Computed values

When a Ge dangling bond (backed by two Si and one Ge) near the interface of SiO2 on relaxed Si0.5Ge0.5(001) (0.5 Å into the Si0.5Ge0.5 from interface 2, total charge 0, reaction: Ge-H → bare Ge + H in a nearby bond) is calculated with r²SCAN (remark: one path at one site in one model; more than one step, with one saddle converged; the products have a lower arrangement; only H's modes are counted; the same calculation in HSE06 missed its lab check), the zero-point energy correction to the forward activation energy, with hydrogen is -0.059 eV, the forward-barrier shift from zero-point motion with deuterium is -0.042 eV, the change in reverse barrier height due to zero-point energy, H case is -0.033 eV, the ΔZPE of the reverse barrier with deuterium is -0.024 eV, the reaction ZPE change, products minus reactants, with ¹H is -0.026 eV and the zero-point energy contribution to ΔE of reaction, with deuterium is -0.018 eV. We ran r²SCAN on an N dangling bond (backed by two Si) near the interface of Si<sub>3</sub>N<sub>4</sub> on Si(001) (3.0 Å into the amorphous Si3N4 from interface 1, total charge +1, reaction: N-H + H on an anion → bare N + H2) (remark: one path at one site in one model; more than one step, with one saddle converged; only H's modes are counted; not checked against measurements) and found that its zero-point energy correction to the forward activation energy, with hydrogen is -0.336 eV, its forward-barrier shift from zero-point motion with deuterium is -0.237 eV, its change in reverse barrier height due to zero-point energy, H case is -0.136 eV, its ΔZPE of the reverse barrier with deuterium is -0.096 eV, its reaction ZPE change, products minus reactants, with ¹H is -0.200 eV and its zero-point energy contribution to ΔE of reaction, with deuterium is -0.142 eV. When a threefold-coordinated Si atom bonded to two Ge and one O close to the interface between a HfO<sub>2</sub>/SiO<sub>2</sub> bilayer and Si<sub>0.75</sub>Ge<sub>0.25</sub>(001) epitaxially strained to Si (0.4 Å into the Si0.75Ge0.25 from interface 4, the lower (001) face of Si0.75Ge0.25 against SiO2, total charge 0, reaction: Si• + HF → Si-F + H) is calculated with r²SCAN (remark: one path at one site in one model; the released atom ends up bonded, not free; an end point may not be fully relaxed; more than one step, with one saddle converged; the path dips below its start; only H's modes are counted; not checked against measurements), the zero-point energy correction to the forward activation energy, with hydrogen is -0.169 eV, the forward-barrier shift from zero-point motion with deuterium is -0.119 eV, the change in reverse barrier height due to zero-point energy, H case is -0.105 eV, the ΔZPE of the reverse barrier with deuterium is -0.074 eV, the reaction ZPE change, products minus reactants, with ¹H is -0.064 eV and the zero-point energy contribution to ΔE of reaction, with deuterium is -0.045 eV. We ran r²SCAN on V_O near the interface of Al<sub>2</sub>O<sub>3</sub> with cation-terminated In<sub>0.5</sub>Ga<sub>0.5</sub>As(001) (0.0 Å into the amorphous Al2O3 from interface 2, the lower cation-terminated (001) face of In0.5Ga0.5As against Al2O3, total charge +1, reaction: H in the O vacancy → the vacancy + H on a nearby anion) (remark: one path at one site in one model; the products have a lower arrangement; only H's modes are counted; not checked against measurements) and found that its zero-point energy correction to the forward activation energy, with hydrogen is -0.071 eV, its forward-barrier shift from zero-point motion with deuterium is -0.050 eV, its change in reverse barrier height due to zero-point energy, H case is -0.181 eV, its ΔZPE of the reverse barrier with deuterium is -0.128 eV, its reaction ZPE change, products minus reactants, with ¹H is 0.110 eV and its zero-point energy contribution to ΔE of reaction, with deuterium is 0.078 eV. We ran r²SCAN on a C dangling bond (backed by three Si, a C adatom over a second-layer C) near the interface of SiO2 on the polar faces of 4H-SiC (0.5 Å into the amorphous SiO2 from interface 1, the Si face, (0001), of 4H-SiC against SiO2, total charge +1, reaction: among the atoms of C-H + H in a bond of the channel, a step that breaks C-H, Si-C and Si-H and forms C-Si and C-H) (remark: one path at one site in one model; a more direct path may be much lower; only H's modes are counted; the same calculation in HSE06 missed its lab check) and found that its zero-point energy correction to the forward activation energy, with hydrogen is -0.112 eV, its forward-barrier shift from zero-point motion with deuterium is -0.080 eV, its change in reverse barrier height due to zero-point energy, H case is -0.144 eV, its ΔZPE of the reverse barrier with deuterium is -0.102 eV, its reaction ZPE change, products minus reactants, with ¹H is 0.031 eV and its zero-point energy contribution to ΔE of reaction, with deuterium is 0.022 eV. We ran rev-vdW-DF2 on the reaction Cu(acac)2* → Cu(CH3C(O)CHC(CH2)O)(acac)* + H* on Al-terminated θ-CuAl2(001) (acac: acetylacetonate) (remark: it probably has a faster way to split) and found that its ZPE correction to the forward barrier is -0.17 eV. When the reaction Mo((CH3)3CN)2(N(CH3)2)2* → Mo((CH3)3CN)(N(CH3)2)2* + (CH3)3CN* on Si-terminated Mo3Si(110) is calculated with rev-vdW-DF2 (remark: the barrier may be far too high, as the path may not begin at the reactant's lowest pose), the ZPE correction to the forward barrier is 0.03 eV. We ran r²SCAN on a Ge-centred dangling bond with Si₂Ge back-bonds near the SiO<sub>2</sub>/Si<sub>0.25</sub>Ge<sub>0.75</sub>(001) interface with Si<sub>0.25</sub>Ge<sub>0.75</sub> at its own relaxed lattice constant (0.9 Å into the Si0.25Ge0.75 from interface 1, total charge +1, reaction: Ge-H → bare Ge + H in a nearby bond) (remark: one path at one site in one model; an end point may not be fully relaxed; the products have a lower arrangement; only H's modes are counted, with one too many at the saddle; the same calculation in HSE06 missed its lab check) and found that its zero-point energy correction to the forward activation energy, with hydrogen is -0.034 eV, its forward-barrier shift from zero-point motion with deuterium is -0.024 eV, its change in reverse barrier height due to zero-point energy, H case is -0.035 eV, its ΔZPE of the reverse barrier with deuterium is -0.025 eV, its reaction ZPE change, products minus reactants, with ¹H is 0.001 eV and its zero-point energy contribution to ΔE of reaction, with deuterium is 0.000 eV. We ran r²SCAN on the near-interface indium dangling bond (backed by two phosphorus atoms and one oxygen atom) in a stack of Al<sub>2</sub>O<sub>3</sub> on indium-terminated InP(001) (0.5 Å into the InP from interface 1, the upper cation-terminated (001) face of InP against Al2O3, total charge 0, reaction: In• + HCl → In-Cl + H) (remark: one path at one site in one model; the released atom ends up bonded, not free; a higher saddle may be missing; only H's modes are counted; not checked against measurements) and found that its zero-point energy correction to the forward activation energy, with hydrogen is -0.041 eV, its forward-barrier shift from zero-point motion with deuterium is -0.029 eV, its change in reverse barrier height due to zero-point energy, H case is -0.070 eV, its ΔZPE of the reverse barrier with deuterium is -0.050 eV, its reaction ZPE change, products minus reactants, with ¹H is 0.029 eV and its zero-point energy contribution to ΔE of reaction, with deuterium is 0.021 eV. We ran r²SCAN+rVV10 on a regular Hf–O bond near the a-HfO<sub>2</sub>/monolayer MoS<sub>2</sub> interface (2.1 Å into the amorphous HfO2 from interface 1, total charge 0, reaction: Hf-O + HF → Hf-F + H-O) (remark: one path at one site in one model; the start was held apart, and is no minimum; a doubtful saddle; no saddle lies above both ends; only H's modes are counted; not checked against measurements) and found that its zero-point energy correction to the forward activation energy, with hydrogen is 0.000 eV, its forward-barrier shift from zero-point motion with deuterium is 0.000 eV, its change in reverse barrier height due to zero-point energy, H case is -0.073 eV, its ΔZPE of the reverse barrier with deuterium is -0.052 eV, its reaction ZPE change, products minus reactants, with ¹H is 0.073 eV and its zero-point energy contribution to ΔE of reaction, with deuterium is 0.052 eV. When an O vacancy near the interface of SiO<sub>2</sub> deposited on the polar faces of Al<sub>0.25</sub>Ga<sub>0.75</sub>N (5.9 Å into the amorphous SiO2 from interface 1, the metal face, (0001), of Al0.25Ga0.75N against SiO2, total charge +1, reaction: among the atoms of Si-H-Si, a step that breaks O-Si and Si-H and forms Ga-O and O-H) is calculated with r²SCAN (remark: one path at one site in one model; a more direct path may be much lower; may include a change elsewhere in the stack; only H's modes are counted; not checked against measurements), the zero-point energy correction to the forward activation energy, with hydrogen is -0.102 eV, the forward-barrier shift from zero-point motion with deuterium is -0.072 eV, the change in reverse barrier height due to zero-point energy, H case is -0.158 eV, the ΔZPE of the reverse barrier with deuterium is -0.112 eV, the reaction ZPE change, products minus reactants, with ¹H is 0.056 eV and the zero-point energy contribution to ΔE of reaction, with deuterium is 0.040 eV. When a Ge DB (Si3≡Ge•) near the relaxed-Si<sub>0.75</sub>Ge<sub>0.25</sub>(001)/SiO<sub>2</sub> interface (0.5 Å into the Si0.75Ge0.25 from interface 2, total charge 0, reaction: Ge• + HF → Ge-F + H) is calculated with r²SCAN (remark: one path at one site in one model; only H's modes are counted; not checked against measurements), the zero-point energy correction to the forward activation energy, with hydrogen is -0.271 eV, the forward-barrier shift from zero-point motion with deuterium is -0.192 eV, the change in reverse barrier height due to zero-point energy, H case is -0.017 eV, the ΔZPE of the reverse barrier with deuterium is -0.012 eV, the reaction ZPE change, products minus reactants, with ¹H is -0.254 eV and the zero-point energy contribution to ΔE of reaction, with deuterium is -0.180 eV. When a Si dangling bond (backed by two Si and one O) near the interface of HfO2 on Si(001) (0.6 Å into the Si from interface 2, the lower (001) face of Si against HfO2, total charge 0, reaction: among the atoms of Si-F + H2O, a step that breaks Si-F, Hf-O, O-Hf, Hf-O and O-H and forms Si-O, O-Hf, O-H, Hf-F and Hf-O) is calculated with r²SCAN (remark: one path at one site in one model; a more direct path may be much lower; an end point may not be fully relaxed; the products have a lower arrangement; only H's modes are counted; not checked against measurements), the zero-point energy correction to the forward activation energy, with hydrogen is -0.026 eV, the forward-barrier shift from zero-point motion with deuterium is -0.018 eV, the change in reverse barrier height due to zero-point energy, H case is 0.015 eV, the ΔZPE of the reverse barrier with deuterium is 0.010 eV, the reaction ZPE change, products minus reactants, with ¹H is -0.041 eV and the zero-point energy contribution to ΔE of reaction, with deuterium is -0.029 eV. We ran r²SCAN on the near-interface indium dangling bond (backed by two phosphorus atoms and one oxygen atom) in a stack of HfO<sub>2</sub> on indium-terminated InP(001) (0.9 Å into the InP from interface 2, the lower cation-terminated (001) face of InP against HfO2, total charge 0, reaction: among the atoms of In• + H2O, a step that breaks In-P and O-H and forms In-H and Hf-O) (remark: one path at one site in one model; a more direct path may be much lower; the products have a lower arrangement; only H's modes are counted; not checked against measurements) and found that its zero-point energy correction to the forward activation energy, with hydrogen is -0.204 eV, its forward-barrier shift from zero-point motion with deuterium is -0.144 eV, its change in reverse barrier height due to zero-point energy, H case is -0.034 eV, its ΔZPE of the reverse barrier with deuterium is -0.024 eV, its reaction ZPE change, products minus reactants, with ¹H is -0.170 eV and its zero-point energy contribution to ΔE of reaction, with deuterium is -0.120 eV. We ran r²SCAN on an In dangling bond (backed by two As and one O) near the interface of Al2O3 on In-terminated InAs(001) (0.7 Å into the InAs from interface 2, the lower cation-terminated (001) face of InAs against Al2O3, total charge 0, reaction: In• + H2O → In-OH + H) (remark: one path at one site in one model; the released atom ends up bonded, not free; the products have a lower arrangement; only H's modes are counted, with one too many at the saddle; not checked against measurements) and found that its zero-point energy correction to the forward activation energy, with hydrogen is -0.198 eV, its forward-barrier shift from zero-point motion with deuterium is -0.140 eV, its change in reverse barrier height due to zero-point energy, H case is -0.028 eV, its ΔZPE of the reverse barrier with deuterium is -0.020 eV, its reaction ZPE change, products minus reactants, with ¹H is -0.170 eV and its zero-point energy contribution to ΔE of reaction, with deuterium is -0.120 eV. When a missing oxygen atom near the interface of o-HfO<sub>2</sub>(100) on a-SiO<sub>2</sub> (3.0 Å into the orthorhombic HfO2 from interface 1, total charge 0, reaction: among the atoms of the O vacancy + H2, a step that breaks Hf-H and forms Hf-H and Hf-H) is calculated with r²SCAN (remark: one path at one site in one model; a more direct path may be much lower; the start was held apart, and is no minimum; a doubtful saddle; no saddle lies above both ends; only H's modes are counted; not checked against measurements), the zero-point energy correction to the forward activation energy, with hydrogen is 0.000 eV, the forward-barrier shift from zero-point motion with deuterium is 0.000 eV, the change in reverse barrier height due to zero-point energy, H case is 0.000 eV, the ΔZPE of the reverse barrier with deuterium is 0.000 eV, the reaction ZPE change, products minus reactants, with ¹H is 0.000 eV and the zero-point energy contribution to ΔE of reaction, with deuterium is 0.000 eV.